{"compound": "amorphous Al2O3 on amorphous InGaZn4O7", "system": "Al atom (bonded to 5 O at 1.77 to 1.96 Å; 1.8 Å into the amorphous Al2O3 from the interface) in a stack", "method": "PBEsol ΔSCF on HSE06 geometries", "remark": "atoms' shifts narrowly missed their lab check; one small model of the interface; the frozen core made Al's shifts 12% off in test molecules", "ΔEB(Al 2p) referenced to the average line position inside the a-Al2O3 layer [eV]": -0.06, "initial-state Al 2p core-level shift with respect to the average line position inside the a-Al2O3 [eV]": 0.13, "final-state part of the Al 2p CLS (vs. a-Al2O3 interior mean) [eV]": -0.19}
{"compound": "amorphous SiO2 with an amorphous Al2O3 overlayer", "system": "Al atom (bonded to 1 H at 1.62 Å and 3 O at 1.73 to 1.82 Å; bonded to the added H; 4.6 Å into the amorphous Al2O3 from the interface) at interstitial H (charge -1; 5.4 Å into the amorphous Al2O3 from the interface) in a stack", "method": "PBEsol ΔSCF on HSE06 geometries", "remark": "atoms' shifts narrowly missed their lab check; one small model of the interface; includes a wider rearrangement of the stack; atoms move off their sites; the frozen core made Al's shifts 12% off in test molecules", "Al 2p binding energy shift with respect to the same atom without the defect [eV]": -1.18, "Al 2p initial-state shift referenced to the same atom without the defect [eV]": -1.03, "Al 2p chemical shift due to final-state effects, relative to the same atom in the defect-free system [eV]": -0.15}
{"compound": "amorphous InGaZnO4 with an amorphous Al2O3 overlayer", "system": "Al atom (bonded to 3 O at 1.72 to 1.77 Å and 1 N at 1.87 Å; bonded to the added N; 0.5 Å into the amorphous Al2O3 from the interface) at an O vacancy with added N (charge +1; 0.1 Å into the amorphous InGaZnO4 from the interface) in a stack", "method": "HSE06 ΔSCF", "remark": "atoms' shifts narrowly missed their lab check; one small model of the interface; includes a wider rearrangement of the stack; the frozen core made Al's shifts 12% off in test molecules", "Al 2p binding energy shift with respect to the same atom without the defect [eV]": 0.60}
{"compound": "Al2O3 on the As-terminated GaAs(001) surface", "system": "Al atom (bonded to 4 O at 1.73 to 1.85 Å; 1.9 Å into the amorphous Al2O3 from the interface) in a stack", "method": "r2SCAN ΔSCF on HSE06 geometries", "remark": "atoms' shifts narrowly missed their lab check; one small model of the interface; the frozen core made Al's shifts 12% off in test molecules", "ΔEB(Al 2p) referenced to the average line position inside the a-Al2O3 layer [eV]": -0.36}
{"compound": "AlN", "system": "antisite aluminum on the nitrogen sublattice (Al_N), charge +2, atom: Al with 2 N at 2.08 to 2.18 Å and 4 Al at 2.25 to 2.69 Å, part of the defect", "method": "r2SCAN ΔSCF", "remark": "such values missed their lab check, which had only other elements", "Al 2p core-electron binding energy shift (ΔCEBE) relative to the pristine lattice [eV]": 0.21, "Al 2p initial-state CLS vs. defect-free bulk [eV]": 1.00, "final-state relaxation contribution to the Al 2p BE shift from the perfect-lattice value [eV]": -0.79}
{"compound": "amorphous ZrO2 on amorphous Al2O3", "system": "Al atom (bonded to 4 O at 1.82 to 2.05 Å; 1.8 Å from the defect's centre; 0.1 Å into the amorphous Al2O3 from the interface) at an O vacancy (charge 0; 0.6 Å into the amorphous ZrO2 from the interface) in a stack", "method": "HSE06 ΔSCF", "remark": "atoms' shifts narrowly missed their lab check; one small model of the interface; the frozen core made Al's shifts 12% off in test molecules", "core-level shift (CLS) of Al 2p from its mean binding energy inside the pristine (defect-free) amorphous Al2O3 [eV]": -0.19}
{"compound": "Al2O3 on (0001)-oriented Al0.25Ga0.75N", "system": "Al atom (bonded to 3 O at 1.73 to 1.79 Å; 1.9 Å from the defect's centre; 4.6 Å into the amorphous Al2O3 from the interface at the Ga face (0001) of Al0.25Ga0.75N) at an O vacancy (charge +1; spin moment 1 μB; 4.8 Å into the amorphous Al2O3 from the interface at the Ga face (0001) of Al0.25Ga0.75N) in a stack", "method": "HSE06 ΔSCF", "remark": "atoms' shifts narrowly missed their lab check; one small model of the interface; the glass has partly ordered; the mean of any spin-split line; atoms move off their sites; the frozen core made Al's shifts 12% off in test molecules", "Al 2p binding energy shift with respect to the same atom without the defect [eV]": 0.14}
{"compound": "α-Al2O3", "system": "aluminum–oxygen divacancy (V_Al–V_O), charge -1, atom: Al with 5 O at 1.74 to 2.04 Å, 2.1 Å from the defect", "method": "HSE06 ΔSCF on r2SCAN geometries", "remark": "such values missed their lab check, which had only other elements", "Al 2p core-electron binding energy shift (ΔCEBE) relative to the pristine lattice [eV]": -0.14}